Calculated properties

1. HfTiInAl in P4mm, no. 99, substitutional Zr on the Hf site, on 1 of 8 sublattice sites: r2SCAN+D3(BJ)-ATM density of states within about 0.4 eV of the Fermi level 0.689 states/eV per atom
2. Cr4Al13Si4 in I-4m2, no. 119: HSE06 density of states within about 0.4 eV of the Fermi level 0.186 states/eV per atom, spin polarisation near the Fermi level 6.39 %, largest spin moment on one atom 0.824 μB
3. La4BiTe7 in P-4m2, no. 115: r2SCAN (remark: doubtful) density of states within about 0.4 eV of the Fermi level 0.182 states/eV per atom
4. PrRuSi in P4/nmm, no. 129, substitutional Zr on the Pr site, on 1 of 8 sublattice sites: PBEsol density of states within about 0.4 eV of the Fermi level 2.157 states/eV per atom, spin polarisation near the Fermi level 66.93 %, net spin moment of the cell 15.07 μB, largest spin moment on one atom 2.011 μB
5. Mg2RhAu in P4/mmm, no. 123: SG4 density of states within about 0.4 eV of the Fermi level 0.287 states/eV per atom
6. Sc2AlSi2 in P4/mbm: r2SCAN+rVV10 density of states within about 0.4 eV of the Fermi level 0.349 states/eV per atom
7. V5Au in Cmmm, no. 65, substitutional Ag on the Au site, on 1 of 4 sublattice sites: r2SCAN+SOC density of states within about 0.4 eV of the Fermi level 0.965 states/eV per atom
8. TiCoP in Pnma, no. 62: r2SCAN+rVV10 density of states within about 0.4 eV of the Fermi level 0.414 states/eV per atom
9. Ag3Cu in P4/nmm, no. 129: WC density of states within about 0.4 eV of the Fermi level 0.284 states/eV per atom
10. Sc4CNS2 in P2/m, no. 10: r2SCAN density of states within about 0.4 eV of the Fermi level 0.251 states/eV per atom
11. Zr8Si in I4/mmm, no. 139: PBEsol density of states within about 0.4 eV of the Fermi level 1.116 states/eV per atom
12. Mg2RhIn3 in Pmma, neutral In vacancy (8-fold site), 24-atom cell: rev-vdW-DF2 density of states within about 0.4 eV of the Fermi level 0.431 states/eV per atom